DFT results

formula	space group	case	functional	remark	result
cubic CoAl	#221	isolated [111] wire in vacuum, 0.64 nm in diameter,, 14 atoms per repeat, as Al7Co7, 300 K, current along the wire, by projection on atomic spheres	GGA-PBEsol	a lower magnetic state may have been missed	fraction of the ballistic conductance carried by undercoordinated atoms 93.0 %
TaP	I41md	free-standing 0.78 nm diameter [100] nanowire, 10 atoms per repeat, as Ta5P5, 300 K, current along the wire, by projection on atomic spheres	r2SCAN meta-GGA	very sensitive to the Fermi level	fraction of the ballistic conductance carried by undercoordinated atoms 91.0 %
cubic CoSi2	#225	substrate-free layer, 3.1 nm thick, parallel to the (100) plane, 23 atomic layers, both faces Si-terminated, 300 K, current along [011], by projection on atomic spheres	r2SCAN meta-GGA	-	fraction of the ballistic conductance carried by layer 7 from the top (Si) 1.7 %; fraction of the ballistic conductance carried by layer 8 from the top (Co) 6.5 %; fraction of the ballistic conductance carried by layer 9 from the top (Si) 1.8 %; fraction of the ballistic conductance carried by layer 10 from the top (Co) 7.0 %; fraction of the ballistic conductance carried by layer 11 from the top (Si) 1.8 %; fraction of the ballistic conductance carried by layer 12 from the top (Co) 6.5 %
cubic RhAl	#221	substrate-free layer, 0.63 nm thick, parallel to the (110) plane, 3 atomic layers, with 8 Cl atoms/nm² adsorbed in an ordered layer on the top face, 300 K, current along [001], by projection on atomic spheres	r2SCAN meta-GGA	the adsorbed atoms are so close that they probably repel and overlap	ballistic conductance projected onto the Cl adsorbate, normalized to the total 4.2 %; proportion of the total ballistic conductance G_bal on the Al and Rh atoms of plane 1 from the top 32.8 %; proportion of the total ballistic conductance G_bal on the Al and Rh atoms of plane 2 from the top 28.5 %; proportion of the total ballistic conductance G_bal on the Al and Rh atoms of plane 3 from the top 34.4 %
tetragonal MoSi2	#139	substrate-free layer, 0.78 nm thick, parallel to the (001) plane, 6 atomic layers, both faces Si-terminated and cut 1.29 Å above the next Mo layer, with 9.7 O atoms/nm² adsorbed in an ordered layer on the top face, 300 K, current along [010], by projection on atomic spheres	r2SCAN meta-GGA	partly reconstructed from the ideal cut	ballistic conductance projected onto the O adsorbate, normalized to the total 3.4 %; fraction of the ballistic conductance carried by layer 1 from the top (Si) 1.3 %; fraction of the ballistic conductance carried by layer 2 from the top (Mo) 32.0 %; fraction of the ballistic conductance carried by layer 3 from the top (Si) 1.3 %; fraction of the ballistic conductance carried by layer 4 from the top (Si) 1.1 %; fraction of the ballistic conductance carried by layer 5 from the top (Mo) 47.2 %
cubic Ag	#225	isolated [110] wire in vacuum, 1.03 nm in diameter,, 14 atoms per repeat, 300 K, current along the wire, by projection on atomic spheres	r2SCAN meta-GGA	-	fraction of the ballistic conductance carried by undercoordinated atoms 69.0 %
MoP	P-6m2	free-standing 0.49 nm thick (11-20) film, 3 atomic layers, 300 K, current along [0001], by projection on atomic spheres	r2SCAN meta-GGA	-	proportion of the total ballistic conductance G_bal on the Mo and P atoms of plane 1 from the top 25.4 %; proportion of the total ballistic conductance G_bal on the Mo and P atoms of plane 2 from the top 49.2 %
tetragonal CuAl2	#140	substrate-free layer, 1.84 nm thick, parallel to the (110) plane, 17 atomic layers, both faces Al-terminated and cut 1.35 Å above the next Al layer, with 4.9 H atoms/nm² adsorbed in an ordered layer on the top face, 300 K, current along [001], by projection on atomic spheres	r2SCAN meta-GGA	-	fraction of the ballistic conductance carried by layer 12 from the top (Al) 3.0 %; fraction of the ballistic conductance carried by layer 13 from the top (Al) 5.7 %; fraction of the ballistic conductance carried by layer 14 from the top (Al) 2.5 %; fraction of the ballistic conductance carried by layer 15 from the top (Cu) 14.2 %; fraction of the ballistic conductance carried by layer 16 from the top (Al) 2.5 %; fraction of the ballistic conductance carried by layer 17 from the top (Al) 5.7 %